Simulation summary

| compound | symmetry | case | functional | density of electronic states g(E) within roughly 0.4 eV on either side of the Fermi level [states/eV per atom] |
|---|---|---|---|---|
| WTaC | P-3m1, No. 164 | neutral C vacancy (next to 6 W), 48-atom supercell | PBEsol | 0.358 |